| Crystal | Symmetry | Method | Remark | Direction-averaged hole mass m_h (harmonic mean) [m₀] |
|---|---|---|---|---|
| BaSr3Zn4O8 | Pm | PBEsol | doubtful | 1.675 |
| CsKGaCl₅ | Imm2 | r2SCAN | doubtful | 2.440 |